DFT results

With DFT (r2SCAN), we obtain for lanthanum platinum bismuth oxide (LaPtBiO₆) (No. 149) a conduction-band effective mass of 0.95 m₀. With hybrid DFT (HSE06), we obtain for Mg₅STe₄ (No. 160) a conduction-band effective mass of 0.25 m₀.